Calculations on thermal ALD of Ir on Ir(111) using IrCl(CO)3 and N2H4 (doses: 10 Pa for 2 s then 100 Pa for 10 s, with 5 s purges) with a mean-field microkinetic model on rev-vdW-DF2 (worse than guessing on published processes) (remark: this model missed its lab check; the model has no sink for the precursor's carbon, so any that stays limits growth; self-limited growth) yield a net per-cycle Ir growth at 100 °C of 0.31 atoms/nm² and a net per-cycle Ir growth at 200 °C of 10 atoms/nm².